harmonic transition-state theory on r2SCAN+rVV10//rev-vdW-DF2 gives the reaction (EtCp)* → cyclo[C(CHCH3)CHCHCHCH]* + H* on Ni/Si-terminated NiSi(111) (remark: the same calculation in rev-vdW-DF2 missed its lab check on barriers; the barrier may be too low, as DFT didn't follow the whole path) a log10 kf(200 °C) in s⁻¹ of -0.4, a log10 kf(300 °C) in s⁻¹ of 1.9, a log10 kf(400 °C) in s⁻¹ of 3.6 and a log10(k_rev/s⁻¹) at 300 °C, per site at unit coverages of 1.5.